Calculated properties

formula	space group	system	theory	result
tetragonal Cs$_2$KMnF$_6$	#139	-	r2SCAN+rVV10	energy separation between spin-up and spin-down conduction band minima 1.52 eV
cubic MgO	#225	-	r2SCANh	total magnetic moment per atom 0.00 Bohr magnetons per atom
rhombohedral BaNi$_2$V$_2$O$_8$	#148	-	r2SCAN+rVV10	shear modulus μ 49 GPa; E-modulus 123 GPa
tetragonal MnNi$_2$Be$_2$	#123	pair: Mn Ni	a learned potential, in random cells that it relaxed and DFT didn't	ordering energy ΔE$_{ord}$ from a machine-learned interatomic potential, in cells optimised with that potential and not with DFT 31 meV per atom